{"compound": "Zr₂FeCo", "space_group": "P4/mmm, No. 123", "method": "SCAN", "density of states within about 0.2 eV of the Fermi energy [states/eV per atom]": 0.482, "mean carrier speed at the Fermi energy [10⁵ m/s]": 5.341, "spin polarization near the Fermi level [%]": 40.61, "maximum site-projected spin moment [μ_B]": 1.312}
{"compound": "SrCuO₂", "space_group": "Cmcm, No. 63", "system": "-3.6% axial strain along [001] at fixed cross-section", "method": "rMS-RPBEl", "density of states within about 0.2 eV of the Fermi energy [states/eV per atom]": 0.168}
{"compound": "TlAs₂", "space_group": "P6/mmm, No. 191", "method": "TPSS", "density of states within about 0.2 eV of the Fermi energy [states/eV per atom]": 0.447, "mean carrier speed at the Fermi energy [10⁵ m/s]": 9.949}
{"compound": "Ag₂BiGaSe₄", "space_group": "C2/m, No. 12", "system": "keeping the Ag₂BiInSe₄ lattice", "method": "r2SCAN meta-GGA", "density of states within about 0.2 eV of the Fermi energy [states/eV per atom]": 0.140}
{"compound": "ScRh₄Ga₃", "space_group": "R3̄m, No. 166", "method": "vdW-DF-cx", "density of states within about 0.2 eV of the Fermi energy [states/eV per atom]": 0.328}
{"compound": "Ir₂CoNiAl₄", "space_group": "P4mm, No. 99", "method": "DFT (PBEsol)", "density of states within about 0.2 eV of the Fermi energy [states/eV per atom]": 0.354, "spin polarization near the Fermi level [%]": 18.57, "maximum site-projected spin moment [μ_B]": 0.473}
{"compound": "Hf₄C₃Se", "space_group": "Cmmm, No. 65", "method": "HSE06 hybrid DFT", "density of states within about 0.2 eV of the Fermi energy [states/eV per atom]": 0.182}
{"compound": "Cu3In2Bi", "space_group": "Amm2", "system": "at 10 GPa", "method": "r2SCAN meta-GGA", "density of states within about 0.2 eV of the Fermi energy [states/eV per atom]": 0.306}
{"compound": "CoIn₈", "space_group": "P6̄2m, No. 189", "method": "vdW-DF3-opt2", "density of states within about 0.2 eV of the Fermi energy [states/eV per atom]": 0.466}
{"compound": "Fe₂Pd", "space_group": "P3̄m1, No. 164", "system": "keeping the Fe₂Ni lattice", "method": "r2SCAN meta-GGA", "density of states within about 0.2 eV of the Fermi energy [states/eV per atom]": 0.827, "spin polarization near the Fermi level [%]": -72.22, "maximum site-projected spin moment [μ_B]": 3.077}
{"compound": "TaSn", "space_group": "P6₃/mmc, No. 194", "method": "r2SCAN meta-GGA", "density of states within about 0.2 eV of the Fermi energy [states/eV per atom]": 1.086}
{"compound": "TiPtGe₂", "space_group": "Pmc2₁, No. 26", "system": "under uniaxial strain of -3% in the [010] direction", "method": "r2SCAN meta-GGA", "density of states within about 0.2 eV of the Fermi energy [states/eV per atom]": 0.495}
{"compound": "Sc₃ZnS", "space_group": "Cmcm, No. 63", "method": "HSE06 hybrid DFT", "density of states within about 0.2 eV of the Fermi energy [states/eV per atom]": 0.324}
{"compound": "Cr2Ru", "space_group": "Fd-3m", "method": "HSE12s", "density of states within about 0.2 eV of the Fermi energy [states/eV per atom]": 0.618}
{"compound": "NbWGe2Si2", "space_group": "C2/m", "system": "at 2.5 GPa", "method": "SCAN+rVV10", "density of states within about 0.2 eV of the Fermi energy [states/eV per atom]": 0.246}
{"compound": "Ag₂AuCu₅", "space_group": "Amm2, No. 38", "system": "at 15 GPa", "method": "v2-sregTM", "density of states within about 0.2 eV of the Fermi energy [states/eV per atom]": 0.272}